Computed values

Compound & Symmetry & Method & Remark & Energy of mixing from CsBeCl3 and CsBeBr3 in the Cmc21 structure [meV/atom] \\
\hline
Cs$_2$Be$_2$Br$_5$Cl & Cm & HSE & doubtful: it includes the strain energy of another functional's geometry & 0.450 \\